| Crystal | Case | Method | Remark | Result |
|---|---|---|---|---|
| amorphous In-Ga oxide (In:Ga = 2:1) | In atom (bonded to 6 O; 3.96 Å from the defect) at an O vacancy holding one H (charge +1; as H on metal; the missing O was bonded to 2 In and 2 Ga; nearest metals In at 1.9 Å, Ga at 2.0 Å, In at 2.1 Å, Ga at 2.9 Å and Ga at 3.6 Å) | r²SCAN | such values missed their lab check, which had only other elements; a learned potential made the glass; includes a lasting rearrangement of the glass | ¹¹⁵In NQCC (C_Q) 140 MHz; EFG asymmetry parameter η 0.39 |
| amorphous In-Zn oxide (In:Zn = 5:1) | In atom (bonded to 6 O; 3.07 Å from the defect) at interstitial H (charge +1; as a hydroxyl; nearest metals Zn at 2.5 Å, In at 2.6 Å, In at 2.7 Å, In at 2.9 Å and In at 3.1 Å) | LAK on r2SCAN geometries | such values missed their lab check, which had only other elements; a learned potential made the glass | ¹¹⁵In NQCC (C_Q) 149 MHz |
| amorphous In-Zn mixed oxide with a molar In-to-Zn ratio of 2:1 | In atom (bonded to 6 O; 3.86 Å from the defect) at interstitial H (charge -1; as a hydroxyl; nearest metals In at 2.4 Å, In at 2.5 Å, In at 2.6 Å, Zn at 2.6 Å and In at 2.9 Å) | LAK on r2SCAN geometries | such values missed their lab check, which had only other elements; a learned potential made the glass; the structure isn't a minimum in HSE06; it may ionize in a larger cell; metals trap two of the electrons, and in HSE06 such forms are almost never as stable as charge +1; includes a lasting rearrangement of the glass | ¹¹⁵In NQCC (C_Q) -274 MHz |